* the gas-phase dissociative ionization e⁻ + BMe2(NC4H8) → BMe(NC4H8)⁺ + CH3 + 2 e⁻, ligand: pyrrolidino: B2GP-PLYP-D3(BJ)//ωB97X-D3(BJ) (remark: not checked against measurements) thermochemical threshold energy at 0 K 9.72 eV
* electron-impact cracking of Cr(CO)₅(OH₂) gas to Cr(CO)₄(OH₂)⁺ + CO + 2e⁻: ωB97M-V//ωB97X-D3(BJ) (remark: not checked against measurements; far from the other functionals; the double hybrid and the other functionals disagree; a ground state's spin is unsure) thermochemical threshold energy at 0 K 7.77 eV
* the gas-phase dissociative electron attachment e⁻ + MgCp(CF3) → Mg(CF3) + Cp⁻: PBE0-D3(BJ)//ωB97X-D3(BJ) (remark: not checked against measurements) thermochemical threshold energy at 0 K 1.77 eV
* the gas-phase dissociative ionization e⁻ + MoCl3(NCMe) → MoCl2(NCMe)⁺ (rearranged) + Cl + 2 e⁻, NCMe: acetonitrile: CCSD(T)//ωB97X-D3(BJ) (remark: not checked against measurements) thermochemical threshold energy at 0 K 10.53 eV